Computed values

DFT (PBEsol) predicts that the point defect W_i^{0} in WO3 [P4/mmm, #123] (-1% biaxial strain in the (001) plane, 32-atom supercell) has a largest atomic shift in the host crystal of 0.576 angstrom.
PBE+D3 predicts that a nanosheet of AlB3N4 has a theoretical bandgap of 4.37 eV.
DFT (PBE) gives the point defect Vac_Ge^{0} in a sheet of GeSe2 (36-atom supercell) a distance between the outermost atomic planes of 3.157 angstrom, an average nearest-neighbor outward relaxation at the defect site of 0.188 angstrom and a largest atomic shift in the host crystal of 0.195 angstrom.
WC predicts that Na2MgPb [P63/mmc] (remark: doubtful: it includes the strain energy of another functional's geometry) has an E_f of -0.16 eV/atom.